When gaseous AgBr⁺ (doublet, cation of: silver monobromide) is calculated with ωB97X-D3(BJ), the zero-point energy EZP is 0.010 eV and the vibrational wavenumber in the harmonic approximation is 163 1/cm.
We ran ωB97X-D3(BJ) on gaseous Pd(allyl)F⁻ (doublet, anion of: (allyl)fluoropalladium) and found that its zero-point energy EZP is 1.896 eV.